Computed values

When Zn$_{2}$Cd$_{2}$TeSe$_{3}$ (C2) is calculated with r²SCAN, the refractive index for polarisation parallel to the a-axis is 2.602, the n (E ∥ b) is 2.622 and the n for E ∥ (θ = 1° from z, φ = 0° from x) is 2.632.
When InMgAgF$_{6}$ (P4$_{2}$nm) is calculated with r²SCAN, the refractive index for light polarized perpendicular to the c axis is 1.520 and the refractive index for polarisation parallel to the c-axis is 1.550.
When AlGaBaO$_{4}$ (C2) is calculated with r²SCAN, the n for E ∥ (θ = 37° from z, φ = 180° from x) is 1.722, the n (E ∥ b) is 1.743 and the n for E ∥ (θ = 53° from z, φ = 0° from x) is 1.755.
We ran r2SCAN and r2SCAN+rVV10 on TeSe (P1) and found that its n for E ∥ (θ = 73° from z, φ = 49° from x) is 3.916, its n for E ∥ (θ = 84° from z, φ = 141° from x) is 3.952 and its n for E ∥ (θ = 18° from z, φ = −111° from x) is 4.921.
We ran r²SCAN on La2GeMoO8 (I-4) and found that its refractive index for light polarized perpendicular to the c axis is 2.085 and its refractive index for polarisation parallel to the c-axis is 2.039.
We ran r²SCAN on AlInCaF$_{6}$ (P312) and found that its refractive index for light polarized perpendicular to the c axis is 1.524 and its refractive index for polarisation parallel to the c-axis is 1.513.
We ran r²SCAN on ZrHf$_{3}$O$_{8}$ (P1) and found that its n for E ∥ (θ = 5° from z, φ = 101° from x) is 2.167, its n for E ∥ (θ = 85° from z, φ = −93° from x) is 2.173 and its n for E ∥ (θ = 89° from z, φ = −2° from x) is 2.223.
When YCO$_{3}$F (P$\bar{6}$2m) is calculated with r²SCAN, the refractive index for light polarized perpendicular to the c axis is 1.714 and the refractive index for polarisation parallel to the c-axis is 1.825.
When Er3CuSiS7 (P63) is calculated with r²SCAN, the refractive index for light polarized perpendicular to the c axis is 2.643 and the refractive index for polarisation parallel to the c-axis is 2.590.
When Sr2MgSbAs (Cmc21) is calculated with r2SCAN and r2SCAN+rVV10, the refractive index for polarisation parallel to the a-axis is 2.843, the n (E ∥ b) is 2.792 and the refractive index for polarisation parallel to the c-axis is 2.842.
When MoWTe$_{4}$ (Cmm2) is calculated with r²SCAN, the refractive index for polarisation parallel to the a-axis is 4.231, the n (E ∥ b) is 2.732 and the refractive index for polarisation parallel to the c-axis is 4.197.
We ran r2SCAN and r2SCAN+rVV10 on ZnGa2Te3S (P1) and found that its n for E ∥ (θ = 54° from z, φ = −52° from x) is 2.803, its n for E ∥ (θ = 80° from z, φ = 46° from x) is 2.897 and its n for E ∥ (θ = 38° from z, φ = 149° from x) is 2.947.
We ran r²SCAN on GaSr$_{3}$Na$_{3}$P$_{4}$ (P6$_{3}$mc) and found that its refractive index for light polarized perpendicular to the c axis is 2.539 and its refractive index for polarisation parallel to the c-axis is 2.649.
We ran r²SCAN on BiSrBaSbO$_{6}$ (R3) and found that its refractive index for light polarized perpendicular to the c axis is 2.203 and its refractive index for polarisation parallel to the c-axis is 2.138.
When BiCaO$_{3}$ (R3) is calculated with r²SCAN, the refractive index for light polarized perpendicular to the c axis is 2.167 and the refractive index for polarisation parallel to the c-axis is 2.180.
When Mg$_{4}$Te$_{3}$S (Pmm2) is calculated with r²SCAN, the refractive index for polarisation parallel to the a-axis is 2.187, the n (E ∥ b) is 2.188 and the refractive index for polarisation parallel to the c-axis is 2.186.